Simulation summary

| compound | case | method | remark | ⁶⁷Zn NMR quadrupolar coupling parameter C_Q [MHz] |
|---|---|---|---|---|
| InGaZnO₄ quenched into the amorphous state at 3 K ps⁻¹ | Zn atom (bonded to 4 O; 3.21 Å from the defect) at an O vacancy (charge 0; the missing O was bonded to 1 Ga and 2 Zn; nearest metals Zn at 1.5 Å, Ga at 1.7 Å, Zn at 1.9 Å, Zn at 3.2 Å and Zn at 3.5 Å) | HSE06 on r²SCAN geometries | such values missed their lab check; a learned potential made the glass | -30.9 |